Computed values

Bi₄As₂Se₃ (P3̄m1, no. 164) by HSE06 → calculated smallest direct band-gap energy E_g,dir 0.61 eV
Al₂LiAsSe₂ (I4̄m2, no. 119) by r2SCAN+rVV10 → density 3.58 g/cm^3, decomposition energy (negative if stable) 18 meV per atom, cohesive energy of the solid 3.95 eV/atom